Calculated properties

Zr6AlGaN2 in Amm2 by DFT-LDA => N(E) within ~0.2 eV of EF 0.625 states/eV per atom
hcp tantalum by r2SCAN meta-GGA => ρ 16.20 g/cm3, average nearest-neighbor distance 2.894 angstrom, unit-cell parameter a 2.894 angstrom, length of lattice vector c 5.115 angstrom, mean Ta-site bond distance (CN = 12) 2.974 angstrom [experimental value: Ta (Im-3m): density = 16.6 g/cm³ (bulk)]
BaSrRu2O6 in P63/mmc by DFT (PBEsol) => volume per atom 12.8 Å³ per atom
InAl3N2As2 in Cm by DFT (PBEsol) => volume per atom 16.9 Å³ per atom
Ca2CuAgNiO2S2 in I-4m2 by PET-OMat-S (machine-learned potential) (remark: without LO-TO splitting) => highest phonon wavenumber at q = 0 (without LO–TO splitting) 590 cm⁻¹
Ba7Y3C2 in Cmmm, in the unit cell of Ba7Y3O2 by HSE06 hybrid DFT => N(E) within ~0.4 eV of EF 1.305 states/eV per atom
L12 PtCo3 by PET-OMat-S (machine-learned potential) => polycrystalline longitudinal sound velocity 4.455 km/s, S-wave velocity of the polycrystalline material 2.815 km/s, elastic-constant Debye temperature TD 400.8 K
MgLaIrGe2 in I-4m2, +2.4% uniaxial strain along [001] by BLYP => N(E) within ~0.2 eV of EF 0.529 states/eV per atom, energy difference ΔE with respect to the unstrained lattice 3.633 meV atom⁻¹, applied uniaxial stress (σ > 0 for tension) 2.020 GPa
Mg2Gd3Cd in Cmmm by DFT (PBEsol) => N(E) within ~0.2 eV of EF 1.152 states/eV per atom, near-EF spin polarization -7.17 %, largest single-site spin moment (m_max) 6.965 μB
Al2PAs in R3m by DFT-LDA => ΔHf -0.53 eV/atom
Ga3Y4BN8 in P3m1 by PET-OMAD-S (machine-learned potential) => ΔHf -0.83 eV/atom
BaLiSeF in P4/nmm by WC => Hill-averaged shear modulus GH 26.18 GPa, VRH Young's modulus 65.62 GPa, elastic stiffness coefficient c11 90.34 GPa, elastic stiffness coefficient c12 19.61 GPa, elastic stiffness coefficient c13 32.75 GPa
dicobalt silicide (Co2Si) in P63/mmc by AM05 => N(E) within ~0.2 eV of EF 0.900 states/eV per atom
MnFeGe2 in P4/mmm, P4/mmm order with 33% unlike pairs by BEEF-vdW (remark: doubtful: it includes the strain energy of another functional's geometry) => total energy with respect to the P4/mmm configuration with 67% unlike-atom pairs 4.604 meV atom⁻¹
Mo6SnSi in P4/mmm by r2SCAN meta-GGA => elastic stiffness coefficient c33 291.5 GPa, elastic stiffness coefficient c44 104.7 GPa, Poisson's ratio (Hill) 0.376, polycrystalline longitudinal sound velocity 5.786 km/s, S-wave velocity of the polycrystalline material 2.582 km/s, elastic-constant Debye temperature TD 346.6 K
FeAlSi2 in Cmcm, under uniaxial strain of +4.5% in the [001] direction, other dimensions fixed by TPSS => N(E) within ~0.2 eV of EF 0.374 states/eV per atom